DFT results

Crystal; Symmetry; Method; Incompressibility [GPa]
orthorhombic Ge1 N1 Ti2 Zr1; #63; PBEsol; 173
Ca3PbTe4; Pm-3m; r²SCAN+rVV10; 42
trigonal La1 N4 Nb1 Zn2; #152; r2SCAN; 140
half-Heusler LuPtBi; -; r²SCAN+rVV10; 108